First-principles data

* LuAl3O6 (space group R3): MACE-MPA-0 (machine-learned potential) (remark: without LO-TO splitting) top optical phonon 713 cm-1
* NiAgCu2 (space group R-3m): GGA-PBEsol density of states within about 0.2 eV of the Fermi level 0.531 states/eV per atom, mean Fermi velocity 5.471 10⁵ m/s, spin polarisation near the Fermi level -12.76 %, largest spin moment on one atom 0.158 μB, Drude plasma energy (mean over directions) 6.292 eV, Drude plasma energy (in the basal plane) 6.415 eV
* half-Heusler MnPdSb, treated as non-magnetic: GGA-PBEsol (remark: doubtful) density of states within about 0.4 eV of the Fermi level 2.486 states/eV per atom
* SnTiO2Se (space group Pmm2), pressure: 15 GPa: GGA-PBEsol longest distance from Se to its first shell of neighbours 2.719 Å, change in volume -17.70 %
* AsAlNSb (space group R3m): GGA-PBEsol density 4.889 g/cm³, mean distance to the nearest neighbour 2.163 Å, lattice constant a 4.028 Å, lattice constant c 17.24 Å, mean distance from the As site to its 3 nearest neighbours 2.330 Å
* PbSrHfTiO6 (space group Pmm2): GW (G0W0@PBE) theoretical band gap 4.32 eV
* Zn2Sc2O5 (space group P63/mmc), -2.25% (11-20) biaxial strain, out-of-plane dimension fixed: GGA-PBE theoretical band gap 2.57 eV
* BaCaZr2O6 (space group P4/mmm): HSE06@PBE theoretical smallest direct gap 5.454 eV
* scandium(III) oxide (space group R-3), pressure: 4 GPa: GGA-PBEsol enthalpy relative to the R-3c structure 66.16 meV/atom
* Zn6S3SeTe2 (space group P3m1): PET-OMat-S (machine-learned potential) volume 23.8 Å³/atom
* C (space group Fd-3m), -0.5% uniaxial strain along [110]: r²SCAN energy relative to the unstrained cell 0.527 meV/atom, uniaxial stress, positive in tension -6.044 GPa
* cubic KBH4 (space group F-43m), +1% uniaxial strain along [110]: SevenNet-l3i5 (machine-learned potential) energy relative to the unstrained cell 0.068 meV/atom, uniaxial stress, positive in tension 0.176 GPa